First-principles data

| crystal | system | theory | remark | thermodynamic threshold energy at 0 K [eV] |
|---|---|---|---|---|
| the gas-phase dissociative electron attachment e⁻ + CrOF4 → CrF4⁻ + O | - | CCSD(T)//ωB97X-D3(BJ) | not checked against measurements; some of this molecule's thresholds have a large triples correction | -1.25 |
| gas-phase dissociative electron attachment e⁻ + Cu(acac)(C2Me2) → Cu(C2Me2) + acac⁻ | C2Me2: 2-butyne, acac: acetylacetonato | ωB97M-V//ωB97X-D3(BJ) | not checked against measurements | 1.82 |
| gas-phase dissociative electron attachment e⁻ + As(SMe)3 → As(SMe)2⁻ + SMe | - | B2GP-PLYP-D3(BJ)//ωB97X-D3(BJ) | not checked against measurements | 0.74 |
| the gas-phase dissociative ionization e⁻ + BMe3(OMe2) → BMe3 + Me2O⁺ + 2 e⁻ | - | CCSD(T)//ωB97X-D3(BJ) | not checked against measurements | 10.15 |